Within r²SCAN+rVV10, AlCl3 adsorbate on a clean MgO(100) substrate (adsorbed as the whole molecule, 0.71 per square nanometre) is found to have a closest bonding distance of adsorbate Cl to surface Mg of 2.67 Å, a closest bonding distance of adsorbate Al to surface O of 1.78 Å and a largest Δr(Al–Cl) upon adsorption of 0.087 Å.